First-principles data

When BaSrAu10 in P6/mmm (-0.8% uniaxial strain along [0001]) is calculated with DFT-PBEsol, the density of states within about 0.4 eV of the Fermi level is 0.379 states/eV per atom.
We ran PBE+D3 on AgCuIn in Cm (+3% biaxial strain in the (001) plane, other dimensions held) and found that its density of states within about 0.4 eV of the Fermi level is 0.251 states/eV per atom.
When W3PtS8 in P-6m2 is calculated with rev-vdW-DF2, the density of states within about 0.4 eV of the Fermi level is 0.248 states/eV per atom.
When FeZn13 in C2/m (+2% biaxial strain in the (001) plane) is calculated with DFT-PBE, the density of states within about 0.4 eV of the Fermi level is 0.318 states/eV per atom, the spin polarisation near the Fermi level is -11.31 %, the largest spin moment on one atom is 0.751 μB and the mean in-plane stress, positive in tension is 2.608 GPa.
We ran DFT-PBEsol on Ti5Si3 in P63/mcm and found that its density of states within about 0.4 eV of the Fermi level is 0.688 states/eV per atom.
When Ag9Au5 in P3m1 is calculated with DFT-PBE, the density of states within about 0.4 eV of the Fermi level is 0.274 states/eV per atom.
When RuNbMo2O10 in P4mm is calculated with LAK, the density of states within about 0.4 eV of the Fermi level is 0.280 states/eV per atom.
When TiTa2Co9 in P4/mmm (at 7.5 GPa) is calculated with DFT-PBE, the density of states within about 0.4 eV of the Fermi level is 1.035 states/eV per atom.
We ran PBE+D3(BJ) on Ti2SSe3 in P3m1 and found that its density of states within about 0.4 eV of the Fermi level is 0.397 states/eV per atom.
We ran DFT-PBE on Ti3Nb3Al2C4 in P3m1 and found that its density of states within about 0.4 eV of the Fermi level is 0.360 states/eV per atom.
We ran DFT-r2SCAN on Na2LiNi3O6 in P-1 (-4.5% biaxial strain in the (010) plane, other dimensions held) and found that its density of states within about 0.4 eV of the Fermi level is 0.159 states/eV per atom, its spin polarisation near the Fermi level is 99.94 % and its largest spin moment on one atom is 0.826 μB.
When Al3S4 in Fd-3m (+1.12% shear strain between [001] and [110]) is calculated with DFT-PBEsol, the density of states within about 0.4 eV of the Fermi level is 0.232 states/eV per atom, the energy relative to the unstrained cell is 0.192 meV/atom and the shear stress is 0.327 GPa.
We ran rev-vdW-DF2 on PdN6H12O4 in C2/m (+3.6% biaxial strain in the (001) plane) and found that its density of states within about 0.4 eV of the Fermi level is 0.234 states/eV per atom, its energy relative to the unstrained cell is 1.376 meV/atom and its mean in-plane stress, positive in tension is 1.226 GPa.
We ran optB88-vdW on HfZr2TaTe8 in P2/m and found that its density of states within about 0.4 eV of the Fermi level is 0.420 states/eV per atom.
When Hf4Mo2CN5 in P-3m1 is calculated with TPSS, the density of states within about 0.4 eV of the Fermi level is 0.393 states/eV per atom.
When tungsten(IV) oxide in P21/c is calculated with DFT-PBE, the density of states within about 0.4 eV of the Fermi level is 0.236 states/eV per atom.
When KCo2In9 in P6/mmm (+1.5% biaxial strain in the (10-10) plane) is calculated with AM05, the density of states within about 0.4 eV of the Fermi level is 0.375 states/eV per atom.
When HfTaAl3C4 in P-6m2 (-1.6% uniaxial strain along [1-100]) is calculated with DFT-PBEsol, the density of states within about 0.4 eV of the Fermi level is 0.134 states/eV per atom, the energy relative to the unstrained cell is 3.055 meV/atom and the uniaxial stress, positive in tension is -5.579 GPa.
We ran GFN1-xTB (tight binding) on CGeSi10 in Cm and found that its density of states within about 0.4 eV of the Fermi level is 0.112 states/eV per atom.
We ran DFT-PBEsol on ZrWSn2S8 in C2/m and found that its density of states within about 0.4 eV of the Fermi level is 0.384 states/eV per atom.
We ran DFT (LDA) on Nb3CN2 in Pmmn and found that its density of states within about 0.4 eV of the Fermi level is 0.462 states/eV per atom.
When Zr3Nb2WN6 in Cmmm is calculated with DFT-PBEsol, the density of states within about 0.4 eV of the Fermi level is 0.453 states/eV per atom.
When CoCuTe4 in P21/c (+3% biaxial strain in the (001) plane) is calculated with DFT (LDA), the density of states within about 0.4 eV of the Fermi level is 0.454 states/eV per atom, the energy relative to the unstrained cell is 22.02 meV/atom and the mean in-plane stress, positive in tension is 5.211 GPa.
When TiV3O8 in P2/m is calculated with DFT-PBEsol, the density of states within about 0.4 eV of the Fermi level is 0.476 states/eV per atom, the spin polarisation near the Fermi level is 76.24 % and the largest spin moment on one atom is 1.133 μB.
When Hf2Ti5N7 in C2/m (C2/m order with 48% unlike pairs) is calculated with LDA (VWN), the density of states within about 0.4 eV of the Fermi level is 0.424 states/eV per atom.
When HfWSiGeO8 in Imm2 is calculated with DFT-PBE (remark: doubtful), the density of states within about 0.4 eV of the Fermi level is 0.227 states/eV per atom.
We ran DFT-r2SCAN on Nb2CN in P4/mmm (remark: doubtful) and found that its density of states within about 0.4 eV of the Fermi level is 0.457 states/eV per atom.
We ran r²SCAN+SOC on Sn4C9Si3 in P3m1 (+2.4% biaxial strain in the (0001) plane) and found that its density of states within about 0.4 eV of the Fermi level is 0.147 states/eV per atom.
When GeTi2O4 in Fd-3m is calculated with DFT-PBE, the density of states within about 0.4 eV of the Fermi level is 0.595 states/eV per atom, the spin polarisation near the Fermi level is 53.91 % and the largest spin moment on one atom is 0.546 μB.
We ran DFT-PBEsol on ZrTa6C7 in R-3m (+2% uniaxial strain along [0001]) and found that its density of states within about 0.4 eV of the Fermi level is 0.301 states/eV per atom, its energy relative to the unstrained cell is 6.493 meV/atom and its uniaxial stress, positive in tension is 9.259 GPa.
We ran DFT-PBE on NbHf7Si8 in Pmmm and found that its density of states within about 0.4 eV of the Fermi level is 0.510 states/eV per atom.
We ran PBE+D3(BJ) on Li12Bi4SO11 in Amm2 and found that its density of states within about 0.4 eV of the Fermi level is 0.207 states/eV per atom.